First-principles data

Formula & Symmetry & System & Functional & Remark & Result \\
\hline
4H-SiC & - & point defect Cl_C, h configuration on the C sublattice, M(q = +3) = 0 μ_B, M(q = +2) = 1 μ_B, with the q = +3 state metastable & HISS & such values missed their lab check & photon energy of vertical emission on electron capture at charge +3, if radiative 1.08 eV; vertical photoionization energy for electron emission from charge state +2 2.25 eV; Eem for hole capture at q = +2 (vertical, if radiative) 1.43 eV; E_abs for hole photoemission to the valence band from q = +3 (vertical) 2.60 eV \\
monoclinic HfO2 & - & point defect Ag_i, spin magnetic moments of 1 and 0 μB in charge states 0 and -1, respectively & HISS & one charge is never the lowest (negative U); such values missed their lab check & photon energy of vertical emission on electron capture at charge 0, if radiative 0.08 eV; vertical photoionization energy for electron emission from charge state -1 2.78 eV \\
α-quartz SiO2 & - & (Hf_Si + H_i) complex, spin magnetic moments of 1 and 0 μB in charge states 0 and -1, respectively, metastable in charge state 0 & DD-r2SCAN & one charge is never the lowest (negative U); such values missed their lab check & photon energy of vertical emission on electron capture at charge 0, if radiative 1.48 eV; vertical photoionization energy for electron emission from charge state -1 6.78 eV; Eem for hole capture at q = -1 (vertical, if radiative) 3.80 eV; E_abs for hole photoemission to the valence band from q = 0 (vertical) 9.10 eV \\
diamond-cubic Ge & Fd-3m, #227 & (Ga_Ge + V_Ge) complex, spin magnetic moments of 1 and 0 μB in charge states -2 and -3, respectively & HISS & such values missed their lab check & photon energy of vertical emission on electron capture at charge -2, if radiative 0.09 eV; vertical photoionization energy for electron emission from charge state -3 0.38 eV; Eem for hole capture at q = -3 (vertical, if radiative) 0.68 eV; E_abs for hole photoemission to the valence band from q = -2 (vertical) 0.97 eV \\
α-Al2O3 & - & point defect Fe_Al, spin magnetic moments of 4 and 5 μB in charge states +1 and 0, respectively, metastable in charge state +1 & HISS & such values missed their lab check & photon energy of vertical emission on electron capture at charge +1, if radiative 6.83 eV; E_abs for hole photoemission to the valence band from q = +1 (vertical) 2.62 eV \\
zincblende InP & - & point defect Ir_In, spin magnetic moments of 1 and 2 μB in charge states +1 and 0, respectively & r2SCAN & the spin is unsure; such energies were too low in their lab check & photon energy of vertical emission on electron capture at charge +1, if radiative 0.32 eV; vertical photoionization energy for electron emission from charge state 0 0.61 eV; Eem for hole capture at q = 0 (vertical, if radiative) 0.42 eV; E_abs for hole photoemission to the valence band from q = +1 (vertical) 0.71 eV \\
diamond cubic Si & Fd-3m, #227 & (S_Si + Sn_Si) complex, spin magnetic moments of 1 and 0 μB in charge states +1 and 0, respectively & r2SCAN & such energies were too low in their lab check & photon energy of vertical emission on electron capture at charge +1, if radiative 0.13 eV; vertical photoionization energy for electron emission from charge state 0 0.16 eV; Eem for hole capture at q = 0 (vertical, if radiative) 0.62 eV; E_abs for hole photoemission to the valence band from q = +1 (vertical) 0.64 eV \\
InGaZnO4 & P2/m, #10 & point defect O_i, cation-ordered cell, M = 1 μB at charge +1, M = 0 μB at charge 0 & r2SCAN & one charge would lose its carrier to a band; such energies were too low in their lab check & photon energy of vertical emission on electron capture at charge +1, if radiative 0.79 eV; E_abs for hole photoemission to the valence band from q = +1 (vertical) 1.00 eV \\
beta-Ga2O3 & - & point defect Hg_Ga, Ga site surrounded by 6 O atoms averaging 2.00 Å away, m_tot(q = +1) = 2 μB, m_tot(q = 0) = 1 μB & r2SCAN & such energies were too low in their lab check & photon energy of vertical emission on electron capture at charge +1, if radiative 1.76 eV \\
hexagonal La2O3 & - & point defect Al_La, spin magnetic moments of 0 and 1 μB in charge states 0 and -1, respectively & HISS & depends on the cell's size; the host also self-traps holes; such values missed their lab check & Eem for hole capture at q = -1 (vertical, if radiative) 4.36 eV \\
beta-Si3N4 & - & point defect V_N, N site surrounded by 3 Si atoms averaging 1.73 Å away, m_tot(q = +2) = 1 μB, m_tot(q = +1) = 0 μB & HSE06 & one charge is never the lowest (negative U); such energies were too low in their lab check & photon energy of vertical emission on electron capture at charge +2, if radiative 4.08 eV; E_abs for hole photoemission to the valence band from q = +2 (vertical) 1.69 eV \\
monoclinic ZrO2 & - & point defect Co_Zr, spin magnetic moments of 4 and 3 μB in charge states -1 and -2, respectively & r2SCAN & the host also self-traps holes; such energies were too low in their lab check & Eem for hole capture at q = -2 (vertical, if radiative) 0.95 eV; E_abs for hole photoemission to the valence band from q = -1 (vertical) 2.58 eV \\